At the HSE06 level, S<sub>O</sub>–Nb<sub>Hf</sub> in monoclinic hafnium oxide (remark: a level of Nb_Hf–S_O may be missing) shows a metastable (5+/6+) level relative to the valence band maximum of 0.00 eV, a metastable (5+/6+) level's depth below the conduction band minimum of 5.69 eV, a metastable (4+/5+) level relative to the valence band maximum of 1.92 eV, a metastable (4+/5+) level's depth below the conduction band minimum of 3.77 eV, a metastable (3+/4+) level relative to the valence band maximum of 0.66 eV and a metastable (3+/4+) level's depth below the conduction band minimum of 5.03 eV.
At the r2SCAN level, the zircon-type yttrium arsenate (101) surface (Y-terminated, with 2 O beneath) shows a specific surface energy of 1.2 J m-2.
At the r2SCAN with HSE06 band edges level, interstitial H in wurtzite ZnSe (P63mc) shows a (-/+) level relative to the valence band maximum of 1.54 eV and a (-/+) level's depth below the conduction band minimum of 0.91 eV.
At the HSE06 level, Si<sub>Zr</sub>–Sc<sub>Zr</sub> in monoclinic zirconia (remark: some electrons of Sc_Zr–Si_Zr(-3) may be the host's own; some electrons of Si_Zr(-2) may be the host's own) shows a binding energy for n-type limit, E<sub>F</sub> = E<sub>c</sub> (positive = bound) of -0.12 eV.
According to r2SCAN+U, the (012) surface of Hf2MoO6 (P-1) (ending in O over O and Hf2MoO2, from the bulk band edges) has a conduction band minimum below the vacuum level of 4.8 eV.
At the r2SCAN with HSE06 band edges level, Cr on Zn's site in Cu2ZnIn2S5 (Cm) (in the growth that favours it most) shows a formation energy ΔE<sub>f</sub> with the Fermi level at the center of the bandgap of 1.03 eV.
According to HSE06, the NbCa<sub>6</sub>O<sub>8</sub> (100) surface (Fm-3m) (O-terminated, with Ca<sub>4</sub>O<sub>2</sub> beneath, from the bulk band edges) has a conduction band minimum below the vacuum level of 0.7 eV.
According to r2SCAN with HSE06 band edges, a Ni<sub>Cu</sub> center in copper aluminum disulfide (P-4m2) has a PL band width W(300 K) for electron capture by the +1 state of 0.27 eV.
At the r2SCAN+rVV10 level, the La<sub>4</sub>AsS<sub>3</sub> (001) surface (I4/mmm) (La<sub>2</sub>S<sub>2</sub>-terminated, with La<sub>2</sub>AsS beneath) shows an electron work function of 2.0 eV.
According to r2SCAN+rVV10, a self-trapped hole polaron in ordered InAs<sub>0.875</sub>P<sub>0.125</sub> (F-43m) (remark: no self-trapped carrier was found) has a polaron self-trapping energy of 0.00 eV.
According to r2SCAN with HSE06 band edges, a V<sub>Si</sub> center in FeSi<sub>4</sub>P<sub>4</sub> (P1) (site 1a at 0.85 0.97 0.7) (remark: further charges may be stable) has a (-/0) level relative to the valence band maximum of 1.25 eV, a (-/0) level's depth below the conduction band minimum of 0.62 eV, a (2-/-) level relative to the valence band maximum of 1.47 eV, a (2-/-) level's depth below the conduction band minimum of 0.40 eV, a (3-/2-) level relative to the valence band maximum of 1.81 eV and a (3-/2-) level's depth below the conduction band minimum of 0.06 eV.
According to r2SCAN, the random-alloy phase of RhIn<sub>0.5</sub>Ga<sub>0.5</sub> (Pm-3m) (remark: The cell didn't keep the structure that is given, since it was strained by 4%, so its values are those of a distorted form) has an enthalpy of mixing of 39.7 meV per atom, a solid-solution interaction parameter W of 0.318 eV per shared site, a D<sub>calc</sub> of 10.77 g/cm3 and a volume in excess of the Vegard's law prediction of 1.0 %.
According to r2SCAN+rVV10, the BiSbTe<sub>3</sub> (0001) surface (R3m) (Te-terminated, with Bi beneath, from the bulk band edges) has a conduction band minimum below the vacuum level of 4.5 eV.
According to HSE06, argon diffusing interstitially in silicon (q=0) has an activation energy for 3D migration of 1.27 eV.
At the r2SCAN with HSE06 band edges level, a Ca<sub>Zr</sub> center in Zr<sub>3</sub>Ca<sub>2</sub>O<sub>8</sub> (C2/m) (site 2a at 0 0 0) (remark: further charges may be stable) shows a (2-/-) level relative to the valence band maximum of 1.39 eV and a (2-/-) level's depth below the conduction band minimum of 4.00 eV.
At the r2SCAN level, the Y<sub>15</sub>GdO<sub>24</sub> (110) surface (C2) (Y<sub>3</sub>O<sub>6</sub>-terminated, with Y beneath, from the bulk band edges) shows an ionization potential (IP) of 5.0 eV.
According to r2SCAN, the W<sub>2</sub>Ba<sub>3</sub>O<sub>9</sub> (10-11) surface (R-3c) (terminated by O (out of BaO<sub>2</sub>), with BaO (out of BaO<sub>2</sub>) and O beneath) has a computed surface band gap of 3.72 eV.
According to r2SCAN with HSE06 band edges, a H<sub>i</sub> center in β-barium hexafluorozirconate (in the growth that favours it most) has a formation energy ΔE<sub>f</sub> with the Fermi level at the center of the bandgap of 0.70 eV.
According to r2SCAN, the random-alloy phase of ScAg<sub>3</sub>Au (I4/m) has a heat of formation of -0.3 eV atom⁻¹.
According to r2SCAN with HSE06 band edges, a Zr<sub>Sc</sub> center in scheelite scandium vanadate (remark: further charges may be stable) has a ZPL energy for hole capture by the 0 charge state of 3.23 eV, a Franck–Condon relaxation energy on hole trapping by the 0 charge state of 0.72 eV, an avg. phonon energy (h⁺ capture at q = 0) of 84 meV, a Huang–Rhys factor S (lower bound, hole capture, q = 0) of 8.6, a classical energy barrier for hole capture by multiphonon emission at charge 0 of 2.18 eV and a peak photon energy emitted if hole capture by the 0 charge state is radiative of 2.51 eV.
According to HSE06, Y<sub>La</sub>–Ge<sub>La</sub> in A-lanthanum oxide (remark: the host may rearrange around Ge_La–Y_La(-3)) has a net spin moment at charge -3 of 0 Bohr magnetons.
At the r2SCAN+rVV10 with HSE06 band edges level, Br on S's site in Ba2P2S6 (P21/c) (site 4e at 0.31 0.53 0.25) shows a no. of unpaired electrons for defect charge +1 of 0.00, a no. of unpaired electrons for defect charge 0 of 1 and a no. of unpaired electrons for defect charge -1 of 0.00.
At the r2SCAN level, the mercury(II) hydroxide fluoride (010) surface (P2<sub>1</sub>2<sub>1</sub>2<sub>1</sub>) (OF-terminated, with Hg<sub>2</sub>H<sub>2</sub> beneath, from the bulk band edges) shows a conduction band minimum below the vacuum level of 5.2 eV.
According to r2SCAN, the Al–Si antisite pair in Al<sub>2</sub>SiO<sub>4</sub>F<sub>2</sub> (Pnma) (charge: 0) has a formation energy of a close antisite pair of 1.78 eV.